First-principles data

MS-PBEl gives tin replacing platinum (SnPt) in rhombohedral platinum telluride PtTe in R3̄m (1 out of 14) a mean density of states in a window of roughly ±0.4 eV centred on E_F of 0.450 states/eV per atom.
DFT (r2SCAN) predicts that cadmium replacing silver (CdAg) in tetragonal Ti-Co-Ag compound Ti₈Co₃Ag in P4/mmm (1 out of 4) has a mean density of states in a window of roughly ±0.4 eV centred on E_F of 0.740 states/eV per atom, a degree of spin polarisation around E_F of 4.58 % and a maximum atom-resolved spin moment of 1.223 μB.
MACE-MPA-0 (machine-learned potential) predicts that a neutral rubidium vacancy (VRb) in tetragonal RbMnCl₂Br in I4/mcm (40-atom supercell, elemental reference states) has a defect formation enthalpy ΔH_f of 3.2 eV.
DFT (r2SCAN) gives zirconium replacing titanium (ZrTi) in tetragonal Ti-Nb-Zn compound Ti₂NbZn₃ in P4/mmm (1 out of 8) an energy of substitution of 0.0 eV.
DFT (r2SCAN) gives tetragonal V-Ir compound VIr₂(101) in I4₁/amd (11.2 Å thick) (remark: doubtful) an electron work function of 4.7 eV.
DFT (LDA) predicts that arsenic replacing selenium (AsSe) (site 3 of 4) in monoclinic cesium titanium selenide CsTi₅Se₈ in C2/m (1 out of 16) has a mean density of states in a window of roughly ±0.4 eV centred on E_F of 0.688 states/eV per atom.
r²SCAN+rVV10 predicts that S substituting for Br (next to 2 Mg and 1 Ni) in Mg2NiBr6 in C2/m (1 in 18) has a unit-cell edge length a of 13.99 Å, a b-axis lattice constant of 3.753 Å, a lattice parameter c of 9.038 Å, a ⟨d_NN⟩ (dopant site, 3-fold coordination) of 2.415 Å and a change in average atomic volume of -0.448 %.
DFT (r2SCAN) gives a (110) film of Pt3Cu (about 10 Å thick ({100} on the underlying cubic axes), with Pd for the outermost Pt) a mean density of states in a window of roughly ±0.2 eV centred on E_F of 1.278 states/eV per atom.